Calculated properties

filled skutterudite CaFe4Sb12, Si_Sb, 1/24 substitution by PBEsol => density of states within about 0.4 eV of the Fermi energy 0.712 states/eV per atom, degree of spin polarisation around E_F -46.31 %, net spin magnetization integrated over the cell 4.777 μB, maximum atom-resolved spin moment 0.687 μB
Mg3HgSe4 in P-43m, No. 215 by MS2 => computed bandgap energy 1.84 eV
wurtzite aluminum arsenide by TPSS => orientationally averaged effective hole mass (harmonic average) 0.316 m_e, median of the optical transition energies 4.468 eV
InSn (11-20) surface in P-6m2, No. 187, 9.7 Å thick film by PBEsol => mean nearest-neighbour (NN) spacing 3.118 Å, vertical distance between the film's topmost and bottommost nuclei 7.902 Å, shortest interatomic distance 3.093 Å
TiVAl2 in P4/mmm, Hf substituting for Ti, 1 in 9 by TM => density of states within about 0.4 eV of the Fermi energy 0.754 states/eV per atom
Co3Cu2Al8 in Cmmm, (110) surface, 6.5 Å film by HSE06 => computed bandgap energy 0.00 eV
ZnVO3 in P-1, (001) surface, 5.0 Å film by r2SCAN+rVV10 => CBM depth below vacuum 4.26 eV
Mo2Zn (10-10) surface in P-3m1, No. 164, 19.1 Å thick film by MS1 (remark: doubtful: it includes the strain energy of another functional's geometry) => surface energy γ 3.17 J m⁻²